When an F atom (bonded to Al of the surface) of reacted HF (split into F (on Al) and H (on N)) on pristine AlN(10-10) (at a coverage of 1.08/nm²) is calculated with PBEsol ΔSCF on r2SCAN+rVV10 geometries (remark: its lab check passed, but had no case like this; other products may be lower), the BE(F 1s) relative to E_vac of the surface prior to adsorption (single-line experimental calibration) is 689.29 eV.
When an F atom (bonded to Si of the surface; accepting an H bond from O) of reacted NF3 (split into N (on Si) and 3 × F (on Si)) on Si(100)-(2×1), with one OH and one H on each dimer, and every OH on the same side of the row (coverage 0.85 per nm²) is calculated with HSE06 ΔSCF on r2SCAN+rVV10 geometries (remark: other products may be lower), the BE(F 1s) relative to E_vac of the surface prior to adsorption (single-line experimental calibration) is 689.31 eV.
We ran r2SCAN ΔSCF on r2SCAN+rVV10 geometries on an F atom (bonded to 3 Ru of the surface) of the adsorbed product of the step MoF6 → MoF5* + F* on bare (0001)-oriented ruthenium surface (at a coverage of 0.99/nm²) (remark: its lab check passed, but had no case like this; the product may have lower forms) and found that its F 1s core-level binding energy relative to EF (calibrated against one experimental peak) is 683.17 eV.
We ran HSE06 ΔSCF on r2SCAN+rVV10 geometries on an F atom (in a molecule with no bond to the surface; bonded to Cl; accepting an H bond from O; one of 2 alike) of intact adsorbed ClF3 on a-SiO2 functionalized with OH at 4.1 groups/nm² (at a coverage of 0.69/nm²) (remark: its lab check passed, but had no case like this; one small patch, and a learned potential made the glass; the surface is metastable, as it has a lower form) and found that its BE(F 1s) relative to E_vac of the surface prior to adsorption (single-line experimental calibration) is 690.87 eV.